Relaxed structures from a DFT study of an ordered monolayer of the carboxylic acid C12H24O3 (R-COOH → RCOO* + ½ H2, R = 11-hydroxyundecyl) on bare W(110)

They can include metastable forms, forms that only their symmetry keeps from distorting, and reference structures, such as a clean host or a free molecule. Many lattices were held, and may come from another functional. Learned potentials proposed many of the starting structures, and made any amorphous part.

A slab (12 C, 23 H, 3 O and 12 W atoms), relaxed in rev-vdW-DF2 with the first 6 atoms held:
50
Lattice="0.9126 5.1624 0 -3.6504 2.5812 0 0 0 42" pbc="T T F"
W -1.825 1.291 1
W -2.738 3.872 1
W 0 3.872 1
W 0 0 3.235
W -0.913 2.581 3.235
W -1.825 5.162 3.235
W -1.823 1.291 5.507
W -2.748 3.864 5.484
W 0.011 3.883 5.472
W -1.809 5.149 7.621
W -0.966 2.613 7.66
W 0.876 5.127 7.827
O -0.673 1.362 9.41
O -2.105 6.318 9.388
C -1.901 1.961 9.668
H -0.799 4.346 10.917
C -2.032 2.568 11.046
H -2.984 3.121 11.073
H 0.065 2.915 11.486
C -0.898 3.451 11.558
H -2.155 1.701 11.729
C -1.176 3.853 13.011
H -2.133 4.41 13.058
H 0.086 5.618 13.101
H -1.339 2.937 13.614
H -2.77 6.714 13.632
C -0.079 4.685 13.675
C -0.398 5.031 15.131
H -1.364 5.574 15.178
H -0.074 1.645 15.253
H -0.555 4.095 15.702
C -0.228 0.703 15.818
H -2.912 2.745 15.767
C -0.546 1.035 17.277
H -1.515 1.569 17.331
H -2.984 5.402 17.385
H 0.22 5.257 17.843
H -2.143 3.935 17.888
C -3.116 4.461 17.955
C 0.237 2.215 19.418
H -2.304 6.662 19.433
H -0.762 2.686 19.492
H 0.185 1.283 20.013
H -1.369 5.265 19.988
C -2.371 5.734 20.032
H -0.066 3.947 21.529
C -2.695 6.114 21.471
O -2.749 1.988 21.986
H -1.862 1.609 22.137
H -2.668 5.22 22.124

A slab (24 C, 46 H, 6 O and 28 W atoms), relaxed in rev-vdW-DF2 with the first 14 atoms held:
104
Lattice="0 7.7436 0 -6.3882 2.5812 0 0 0 42" pbc="T T F"
W -1.825 1.291 1
W -5.476 3.872 1
W -2.738 3.872 1
W 0 3.872 1
W -3.65 6.453 1
W -0.913 6.453 1
W -4.563 9.034 1
W 0 0 3.235
W -3.65 2.581 3.235
W -0.913 2.581 3.235
W -4.563 5.162 3.235
W -1.825 5.162 3.235
W -5.476 7.744 3.235
W -2.738 7.744 3.235
W -1.844 1.307 5.504
W -5.473 3.869 5.481
W -2.723 3.852 5.508
W -0.006 3.885 5.476
W -3.639 6.44 5.489
W -0.926 6.465 5.491
W -4.555 9.024 5.483
W -6.355 2.571 7.604
W -4.584 5.166 7.606
W -5.475 7.742 7.632
W -1.81 5.172 7.735
W -2.761 7.736 7.735
W -3.678 2.594 7.803
W -0.884 2.565 7.751
O -1.138 2.561 9.789
O -1.984 5.378 9.847
O -2.519 7.559 9.82
O -3.376 2.619 9.888
C -2.21 6.486 10.449
C -2.229 2.629 10.456
H -0.376 0.247 11.663
H -0.408 4.078 11.756
C -2.007 6.583 11.935
H -6.238 8.899 11.852
C -2.096 2.762 11.95
H -6.357 4.98 11.982
C -0.572 7.064 12.234
C -0.672 3.174 12.334
H -2.85 3.492 12.296
H -2.738 7.301 12.345
H -2.377 1.799 12.418
H -2.186 5.603 12.402
H -5.072 3.505 13.448
H -5.174 7.356 13.474
H -4.696 5.675 13.705
C -0.339 7.308 13.725
H -4.59 9.57 13.683
C -0.441 3.432 13.818
C -5.302 2.597 14.038
C -5.389 6.454 14.08
H -1.057 8.07 14.088
H -1.139 4.209 14.187
H -0.568 6.387 14.295
H -0.666 2.523 14.408
H -3.399 4.232 15.217
H -3.441 8.099 15.17
H -2.917 2.553 15.449
H -2.945 6.423 15.412
C -5.053 2.876 15.521
C -5.082 6.743 15.545
C -3.622 3.326 15.813
C -3.645 7.198 15.781
H -5.763 3.647 15.875
H -5.778 7.518 15.921
H -5.281 9.711 16.111
H -5.285 5.84 16.153
H -1.698 1.108 16.871
H -1.686 4.949 16.92
H -1.21 7.179 17.139
H -1.206 3.272 17.17
C -3.344 7.502 17.246
C -3.339 3.611 17.289
C -1.898 4.054 17.537
C -1.911 7.96 17.491
H -4.045 8.275 17.612
H -4.032 4.39 17.658
H -3.562 2.712 17.892
H -3.546 6.599 17.855
H -6.328 8.275 18.482
H -6.252 4.335 18.561
H -5.82 6.619 18.845
H -5.903 2.63 18.861
C -1.57 4.371 18.998
C -1.615 8.279 18.956
C -0.149 0.891 19.191
C -0.123 4.842 19.162
H -2.272 1.359 19.294
H -2.266 5.145 19.373
H -1.758 3.482 19.627
H -1.878 7.4 19.577
H -4.172 7.863 20.481
C -6.193 3.774 20.648
C -6.155 7.863 20.577
O -4.87 8.524 20.642
H -0.18 2.187 20.942
H -4.499 2.845 20.852
O -4.779 3.785 20.875
H -0.493 6.024 20.944
H -0.297 0.457 21.315
H -6.175 7.009 21.279

A slab (24 C, 46 H, 6 O and 28 W atoms), relaxed in rev-vdW-DF2 with the first 14 atoms held:
104
Lattice="0 7.7436 0 -6.3882 2.5812 0 0 0 42" pbc="T T F"
W -1.825 1.291 1
W -5.476 3.872 1
W -2.738 3.872 1
W 0 3.872 1
W -3.65 6.453 1
W -0.913 6.453 1
W -4.563 9.034 1
W 0 0 3.235
W -3.65 2.581 3.235
W -0.913 2.581 3.235
W -4.563 5.162 3.235
W -1.825 5.162 3.235
W -5.476 7.744 3.235
W -2.738 7.744 3.235
W -1.824 1.288 5.488
W -5.471 3.876 5.513
W -2.741 3.862 5.49
W -0.005 3.874 5.515
W -0.905 6.427 5.46
W -3.638 6.46 5.47
W -4.564 9.049 5.495
W -2.771 7.762 7.618
W -3.627 2.574 7.717
W -0.915 2.587 7.694
W -4.506 5.217 7.663
W -1.84 5.182 7.73
W -5.453 7.734 7.74
W -0.039 7.723 7.684
O -4.998 2.793 9.335
O -5.868 4.978 9.333
C -6.097 3.613 9.62
O -1.566 4.991 9.773
O -5.723 7.751 9.853
C -0.469 5.033 10.433
H -2.35 8.327 10.754
H -1.843 2.271 10.873
C -0.216 0.83 11.025
C -1.655 1.262 11.291
H -0.09 7.51 11.277
H -5.914 3.978 11.689
H -2.679 4.346 11.906
C -0.599 4.921 11.932
H -2.421 6.08 11.931
H -0.225 3.921 12.231
C -2.055 5.131 12.368
H -6.302 8.229 12.401
H -3.79 2.401 12.674
H -4.023 8.394 12.679
C -1.955 1.25 12.79
C -3.426 1.463 13.138
H -1.621 8.029 13.222
H -1.341 2.026 13.291
H -4.356 4.499 13.718
H -4.152 6.253 13.685
C -2.301 5.153 13.873
C -3.791 5.331 14.182
H -1.931 4.219 14.339
H -1.728 5.977 14.339
C -3.666 1.503 14.648
H -5.56 2.55 14.554
H -5.705 8.533 14.638
C -5.135 9.393 15.04
H -3.085 2.337 15.087
H -3.257 8.323 15.106
H -6.165 4.707 15.461
H -5.993 6.467 15.458
C -4.124 5.398 15.671
C -5.622 5.543 15.946
H -3.585 6.248 16.132
H -3.745 4.487 16.174
H -1 6.174 16.517
H -0.863 7.934 16.46
C -5.355 9.477 16.551
C -0.438 7.029 16.938
H -4.788 2.595 16.952
H -4.926 8.578 17.036
H -1.631 2.328 17.184
H -1.44 4.084 17.197
C -5.975 5.581 17.433
C -1.086 3.154 17.683
H -5.613 4.658 17.924
H -5.435 6.414 17.924
H -2.721 6.36 18.298
C -0.688 7.085 18.447
H -2.601 8.121 18.35
C -2.178 7.194 18.78
H -0.136 0.193 18.889
H -3.564 2.689 18.856
H -3.216 4.423 18.865
H -0.265 6.176 18.919
C -1.47 3.192 19.163
C -2.962 3.467 19.357
H -1.183 2.24 19.646
H -0.882 3.981 19.671
C -2.475 7.163 20.277
H -4.204 6.245 20.563
O -3.879 7.175 20.565
H -1.987 6.281 20.737
C -3.385 3.569 20.812
H -2.043 8.056 20.765
O -4.619 4.334 20.857
H -3.548 2.567 21.249
H -2.609 4.089 21.406
H -5.006 4.246 21.747

A slab (24 C, 46 H, 6 O and 28 W atoms), relaxed in rev-vdW-DF2 with the first 14 atoms held:
104
Lattice="-9.1259 2.5812 0 -0.9126 -5.1624 0 0 0 42" pbc="T T F"
W -2.738 -3.872 1
W -9.126 -1.291 1
W -6.388 -1.291 1
W -3.65 -1.291 1
W -0.913 -1.291 1
W -7.301 1.291 1
W -4.563 1.291 1
W -7.301 -2.581 3.235
W -4.563 -2.581 3.235
W -1.825 -2.581 3.235
W -8.213 0 3.235
W -5.476 0 3.235
W -2.738 0 3.235
W 0 0 3.235
W -5.463 -3.871 5.485
W -2.73 -3.857 5.469
W -9.132 -1.282 5.494
W -6.393 -1.302 5.48
W -3.646 -1.291 5.521
W -0.923 -1.287 5.496
W -7.307 1.278 5.473
W -10.005 -2.581 7.623
W -7.336 -2.604 7.683
W -4.575 -2.638 7.656
W -8.186 -0.006 7.678
W -5.472 0.029 7.722
W -2.718 0.027 7.72
W -1.806 -2.588 7.769
O -6.083 -2.4 9.344
C -6.485 -1.033 9.596
O -5.374 -0.242 9.704
O -2.194 -2.383 9.848
O -2.58 -0.18 9.769
C -2.579 -1.292 10.408
H -8.374 0.951 10.448
H -8.303 -1.548 10.649
C -7.393 -0.947 10.813
C -7.741 0.479 11.231
H -6.813 1.078 11.274
H -6.818 -1.438 11.63
H -4.05 0.613 11.554
H -4.059 -1.946 11.719
C -3.147 -1.319 11.798
H -0.237 -0.103 12.277
C -3.498 0.067 12.337
H -2.462 -1.876 12.463
H -9.408 -0.054 12.503
H -2.568 0.637 12.518
C -8.467 0.526 12.574
C -8.768 1.948 13.049
H -8.731 -2.652 13.137
H -6.145 -3.187 13.294
H -7.852 0.011 13.34
H -5.276 -0.532 13.418
C -4.343 0.033 13.61
H -2.116 -3.769 14.112
C -5.6 -3.721 14.099
H -4.662 -3.154 14.256
H -1.337 -1.143 14.299
C -0.382 -0.591 14.387
H -3.813 -0.518 14.413
C -1.577 -4.339 14.895
H -7.244 -1.701 15.085
H -9.746 -1.223 15.053
H -8.916 1.443 15.148
H -6.476 0.95 15.222
C -5.517 1.48 15.383
C -6.704 -2.26 15.876
H -3.253 -2.347 15.915
H -5.741 -1.731 16.014
H -2.428 0.292 16.032
C -2.394 -4.319 16.186
H -4.989 0.913 16.176
C -2.702 -2.911 16.694
H -1.752 -2.364 16.848
H -8.295 -0.213 16.843
H -1.846 -4.872 16.974
H -8.475 -2.717 17.035
C -7.51 -2.195 17.175
C -7.772 -0.765 17.65
H -4.481 -3.393 17.842
H -6.807 -0.24 17.793
H -4.267 -0.87 17.861
C -3.499 -2.907 17.998
H -6.975 -2.758 17.967
H -0.335 -1.326 18.434
C -3.69 -1.499 18.563
H -2.97 -3.529 18.746
H -2.703 -1.015 18.67
H -9.539 -1.244 18.819
C -8.603 -0.665 18.932
C -8.943 0.783 19.29
H -8.018 1.368 19.449
H -5.46 -1.599 19.832
H -8.059 -1.146 19.769
C -4.363 -1.501 19.926
H -1.595 -2.313 20.411
H -3.995 -2.351 20.532
C -0.712 -1.656 20.516
O -4.032 -0.249 20.588
O -1.11 -0.282 20.681
H -2.088 -0.239 20.76
H -4.524 -0.201 21.428
H -9.3 0.59 21.423
